MgRb2I2Cl2 in I4/mmm
functional: GGA-PBEsol
remark: doubtful: the cell and its end members may not have kept one structure
mixing energy relative to Rb2MgI4 and Rb2MgCl4 in the I4/mmm structure: 68.56 meV per atom